DFT results

Ni2SbTe2 (space group P63/mmc, no. 194); r²SCAN; phonon energy below which half of the resistivity at 77 K lies 10 meV
TiSi2-type TiGe2; r²SCAN; phonon energy below which half of the resistivity at 77 K lies 17 meV
ZnPd6Nb (space group P4/mmm, no. 123); r²SCAN; phonon energy below which half of the resistivity at 77 K lies 13 meV
AlPtZr (space group P-62c, no. 190); r²SCAN; phonon energy below which half of the resistivity at 77 K lies 11 meV
Ti2GeN (space group P63/mmc, no. 194); r²SCAN; phonon energy below which half of the resistivity at 77 K lies 14 meV
AlSc3O (space group Pm-3m, no. 221); r²SCAN; phonon energy below which half of the resistivity at 77 K lies 22 meV
RuSc2Si2 (space group C2/m, no. 12); r²SCAN; phonon energy below which half of the resistivity at 77 K lies 18 meV
Zr6ON (space group R-3, no. 148); r²SCAN; phonon energy below which half of the resistivity at 77 K lies 18 meV
WGe2 (space group I4/mmm, no. 139); r²SCAN; phonon energy below which half of the resistivity at 77 K lies 16 meV
Ti2P (space group P-62m); r²SCAN; phonon energy below which half of the resistivity at 77 K lies 22 meV
Ca2PdZn2 (space group Immm); r²SCAN; phonon energy below which half of the resistivity at 77 K lies 10 meV
Ni3La2Si2 (space group P21/c, no. 14); PBEsol; phonon energy below which half of the resistivity at 77 K lies 10 meV
TiPdPtAu (space group I-4m2); r²SCAN; phonon energy below which half of the resistivity at 77 K lies 14 meV
Ni3InN (space group Pm-3m); r²SCAN; phonon energy below which half of the resistivity at 77 K lies 15 meV
AlB2-type VB2 (space group P6/mmm, no. 191); r²SCAN; phonon energy below which half of the resistivity at 77 K lies 32 meV
Sr4Pd5P5 (space group Cmcm); PBEsol; phonon energy below which half of the resistivity at 77 K lies 14 meV
AlMo2C (space group R3m, no. 160); r²SCAN; phonon energy below which half of the resistivity at 77 K lies 21 meV
Rh7Ho4Ge6 (space group Im-3m, no. 229); r²SCAN; phonon energy below which half of the resistivity at 77 K lies 13 meV
Zr3As (space group P42/n, no. 86); PBEsol; phonon energy below which half of the resistivity at 77 K lies 14 meV
C15 V2Ta (space group Fd-3m, no. 227); PBEsol + spin-orbit coupling; phonon energy below which half of the resistivity at 77 K lies 17 meV
Th3P4-type La3Te4; r²SCAN; phonon energy below which half of the resistivity at 77 K lies 7.8 meV
anti-CdI2-type Ti2O; r²SCAN; phonon energy below which half of the resistivity at 77 K lies 27 meV
Sc4S3 (space group Cmmm, no. 65); r²SCAN; phonon energy below which half of the resistivity at 77 K lies 19 meV
WTa (space group Cmmm, no. 65); r²SCAN; phonon energy below which half of the resistivity at 77 K lies 17 meV
TlMg2 (space group P-62m, no. 189); PBEsol + spin-orbit coupling; phonon energy below which half of the resistivity at 77 K lies 5.6 meV
V3GeC (space group Cmcm, no. 63); r²SCAN; phonon energy below which half of the resistivity at 77 K lies 19 meV
AlPd5Si (space group P4/mmm, no. 123); r²SCAN; phonon energy below which half of the resistivity at 77 K lies 6.7 meV
Tl2Li5 (space group R-3m, no. 166); r²SCAN; phonon energy below which half of the resistivity at 77 K lies 5.4 meV
PbPt5Si (space group P4/mmm, no. 123); r²SCAN; phonon energy below which half of the resistivity at 77 K lies 8.4 meV
aurostibite (AuSb2); r²SCAN; phonon energy below which half of the resistivity at 77 K lies 7.1 meV
RhRuTaMg (space group F-43m, no. 216); r²SCAN; phonon energy below which half of the resistivity at 77 K lies 20 meV
Ga3PdSr (space group Cmcm, no. 63); r²SCAN; phonon energy below which half of the resistivity at 77 K lies 12 meV